Simulation summary

A W atom (in Cl4W; bonded to 4 Cl, and to 4 Al of the surface) of the adsorbed product of the step WCl5 → WCl4* + Cl* on bare Al(111) (coverage 0.91 per nm²) was studied in r2SCAN ΔSCF on r2SCAN+rVV10 geometries (remark: its lab check passed, but had no case like this; its calibration, in a metal, may not carry over; the product may have lower forms; about the mean of a spin-split line; less sure for a transition metal in a compound), where its E_B(W 4f7/2) (E_F = 0, calibrated to one experimental line) equals 31.57 eV.
An interstitial Ru atom in wurtzite AlN [#186] (+2 charge state, 1 × 10²⁰ defects per cm³, at 300 K within the relaxation time approximation, excluding scattering by free carriers) was studied in PBEsol (partly with r2SCAN force constants) + T-matrix and Boltzmann transport (remark: the same calculation in r2SCAN missed its lab check on dopants that give free carriers; the defect's scattering is probably a little low), where its ν at 50% cumulative κ_L equals 3.2 THz and its MFP below which phonons contribute 50% of the lattice thermal conductivity equals 240 nm.
Within HSE06 ΔSCF on r2SCAN+rVV10 geometries, a C atom (in C8H17N2Ni; bonded to 3 H and C; 3.1 Å above the adsorbate-free surface's top heavy atom; one of 4 alike) of the adsorbed product of the step O-H* + Ni(iPr-amd)2 → O-Ni(iPr-amd)* + HiPr-amd (iPr-amd = N,N'-diisopropylacetamidinato) on hydroxylated α-cristobalite SiO2(101) (single silanols, 4.9 OH/nm²) (surface coverage 0.61 nm⁻²) (remark: not checked against measurements; the product may have lower forms) is found to have a C 1s BE shift from C with 4 bonded H neighbors in CH4 vapor of -0.05 eV.
A Ga atom (bonded to 5 O; 3.35 Å from the defect) at an O vacancy holding two H (charge 0; as two H on metals; the missing O was bonded to 2 In and 2 Ga; nearest metals Ga at 2.0 Å, Ga at 2.0 Å, In at 2.6 Å, In at 2.6 Å and Ga at 3.5 Å) in amorphous In-Ga oxide (In:Ga = 2:1) was studied in HSE06 on r2SCAN geometries (remark: such values missed their lab check; a learned potential made the glass), where its ⁷¹Ga quadrupolar coupling constant C_Q equals -24.2 MHz.
Within binary-encounter-Bethe (BEB) theory on G0W0 levels//ωB97X-D3(BJ), gaseous POCl2 (name: dichlorooxophosphorus) (remark: not checked against measurements) is found to have an electron ionization (EI) cross-section peak energy of 76 eV.
The vacancy-Hf pair (V_O–Hf_Al) in alpha-Al2O3 [#167] (global-minimum configuration found for each charge state) was studied in r2SCAN (remark: not checked against measurements), where its Ω_rel at q = 0 equals 7.5 Å³.
the reaction Hf(CH3)Cp2* → HfCp2* + CH3* on Hf/N-terminated HfN(100) was studied in optB88-vdW//rev-vdW-DF2 (remark: the same calculation in rev-vdW-DF2 missed its lab check; the saddle has no imaginary mode on a rigid slab), where its E_TS − E_IS, with the adsorbed reactant as initial state equals 0.42 eV.
The ligand transfer F* + Hhfac → hfac* + HF, which hands hfac to a top Sn atom (originally bonded to 6 F) on SnF4(001) (1.65 nm² cell) was studied in HSE06-D3(BJ)//r2SCAN+rVV10 (remark: r2SCAN+rVV10 missed its lab check on barriers; a higher saddle may lie on the way), where its activation energy E_a, referenced to the adsorbed state equals 0.48 eV, its transition-state energy vs. reactants at infinite separation equals 0.18 eV and its reverse barrier height referenced to the adsorbed products equals 0.01 eV.